Compound & Case & Functional & Remark & Result \\
\hline
chlorinated α-Al2O3(0001) (5.1 terminal Cl/nm², 5.1 bridging OH/nm²) & surface Al atom (bonded to 3 O, H and Cl; 1.9 Å below the adsorbate-free surface's top heavy atom) beside the adsorbed product of the step O-H* + SiH2(NEt2)2 → O-SiH2(NEt2)* + HNEt2, adsorbed at a surface density of 0.73 × 10¹⁴ per cm² & r²SCAN ΔSCF on r²SCAN+rVV10 geometries & its lab check passed, but had no case like this; its calibration, in a metal, may not carry over; the product may have lower forms & Al 2p3/2 core ionization energy (relative to the vacuum level of the surface with no adsorbate, calibrated using one experimental peak) 81.46 eV \\
SiO2 (amorphous, surface OH: 4.1 nm⁻²) & band of the Si-O stretch of OH bonded to Si (3 modes per cell) at the reacting site before the step O-H* + SiMe3Cl → O-SiMe3* + HCl, computational cell 1.5 nm² in area & PBEsol & such values missed their lab check in r2SCAN+rVV10; one small patch, and a learned potential made the glass & mean harmonic wavenumber weighted by IR intensity 941 cm-1 \\